Simulation summary

* Os₂SmB₂ (space group Fddd): r²SCAN interband contribution to ε$_{2}$ at 3 eV 13, interband contribution to ε$_{2}$ at 5 eV 9.4